compound & case & functional & remark & energy of reactive adsorption from the gas phase, negative for exothermic adsorption [eV] \\
\hline
CF$_3$COOH on clean monoclinic HfO$_2$($\bar{1}$11) & coverage 0.76 per nm², reacted: split into C2O2F3 (on Hf) and H (on O), 1 O-H bond opened & ωB97M-V//r2SCAN+rVV10 & not checked against measurements; other products may be lower & -3.21 \\
OH/β-Si$_3$N$_4$(10$\bar{1}$0) with 4.5 NH$_2$ and 4.5 NH per nm² & coverage 0.76 per nm², reacted: OH2 (with H from the surface, unbound) & rev-vdW-DF2//r2SCAN+rVV10 & not checked against measurements; other products may be lower & -1.71 \\
Sn(NMe2)4 adsorbed on hydroxylated wurtzite ZnO(10-10), with 3.0 terminal OH, 3.0 bridging OH and 3.0 H2O per nm² & coverage 0.75 per nm², reacted: SnC8H25N4 (with H from the surface, on O) & ωB97M-V//r2SCAN+rVV10 & not checked against measurements; other products may be lower & -1.44 \\
AlEt3 adsorbed on fluorinated rutile TiO2(110), with 5.2 terminal F and 5.2 bridging F per nm² & coverage 0.87 per nm², reacted: split into AlC2H5 (on F and O) and C4H10 (unbound), 2 Al-C bonds opened and 1 C-C bond formed & rev-vdW-DF2//r2SCAN+rVV10 & not checked against measurements; depends on the slab's thickness; counts from the monomer, though the vapour can be largely dimers; the surface is metastable, as it has a lower form; other products may be lower & -5.01 \\